Computed values

| Formula | System | Functional | Remark | Density of states within about 0.2 eV of the Fermi level [states/eV per atom] |
|---|---|---|---|---|
| IrAl | (110) film, about 11 Å thick, with Pt for the outermost Al | r²SCAN | doubtful | 0.472 |
| θ-Al2Cu | - | r²SCAN+D3(BJ) | - | 0.316 |